Computed values

HfCu4Cd (F-43m) was studied in DFT-PBEsol, where its ΔHf equals -0.17 eV/atom.

hexagonal WCu5 (P-62m) was studied in DFT-r2SCAN, where its ΔHf equals 0.29 eV/atom.

monoclinic Nb3Mo2WC2N4 (Cm) was studied in DFT-PBEsol, where its ΔHf equals -0.65 eV/atom.

Within DFT-HSE06, orthorhombic Zn8SeTe7 (Pmm2) is found to have a ΔHf of -0.64 eV/atom.

Within PET-OMat-S (machine-learned potential), monoclinic Li2PbSnS2Se2 (P2) (ordering with P2 symmetry, 44% of pairs unlike) (remark: doubtful) is found to have a ΔHf of -0.78 eV/atom.

Within DFT-r2SCAN, orthorhombic Zr2BAs (Cmcm) is found to have a ΔHf of -0.89 eV/atom.

Within DFT-r2SCAN, monoclinic K2AgAuO2 (C2/m) is found to have a ΔHf of -0.89 eV/atom.

monoclinic VNi2Te6 (C2/m) was studied in BEEF-vdW (remark: doubtful: it includes the strain energy of another functional's geometry), where its ΔHf equals -0.18 eV/atom.

AgNi2VS4 (P-42m) was studied in DFT-r2SCAN (remark: doubtful: it includes the strain energy of another functional's geometry), where its ΔHf equals -0.64 eV/atom.

Within DFT-HSE06, Sr2SiPtO6 (I4/m) is found to have a ΔHf of -2.17 eV/atom.

Within DFT-r2SCAN, rhombohedral CoAg2Al2 (R3m) (ferromagnetic) (remark: doubtful: it includes the strain energy of another functional's geometry) is found to have a ΔHf of 0.05 eV/atom.

Within DFT-r2SCAN, trigonal Co7Al2 (P-3m1) (ferromagnetic) (remark: doubtful: it includes the strain energy of another functional's geometry) is found to have a ΔHf of -0.20 eV/atom.

MoIrNi (P21/m) was studied in DFT-PBEsol, where its ΔHf equals -0.24 eV/atom.

Within DFT-r2SCAN, BaSrAu3Pb4As (Pmm2) is found to have a ΔHf of -0.47 eV/atom.

Within vdW-DF-cx, tetragonal Ag5Sn4 (I4/mmm) (remark: doubtful: it includes the strain energy of another functional's geometry) is found to have a ΔHf of 0.05 eV/atom.

tetragonal Ti2Ta2N3 (I4/mmm) was studied in SOGGA, where its ΔHf equals -1.50 eV/atom.

Within DFT-HSE06, trigonal In3Al3P4As2 (P3m1) is found to have a ΔHf of -0.48 eV/atom.

Within DFT-r2SCAN, monoclinic Nb2Ti3Si4 (P21/c) is found to have a ΔHf of -0.82 eV/atom.

Within rev-vdW-DF2, rhombohedral C5N4 (R3c) is found to have a ΔHf of 0.68 eV/atom.

Within DFT-r2SCAN, tetragonal MnNi6Al (P4/mmm) is found to have a ΔHf of -0.32 eV/atom.

Within SevenNet-l3i5 (machine-learned potential), orthorhombic Ag3CuRu2 (Amm2) is found to have a ΔHf of 0.53 eV/atom.

orthorhombic AgSbSe (Pnma) was studied in PET-OMat-S (machine-learned potential), where its ΔHf equals -0.11 eV/atom.

monoclinic TiTaO4 (P21/c) was studied in DFT-PBEsol, where its ΔHf equals -2.95 eV/atom.

monoclinic MgCuGaTe3 (Cm) was studied in DFT-r2SCAN, where its ΔHf equals -0.55 eV/atom.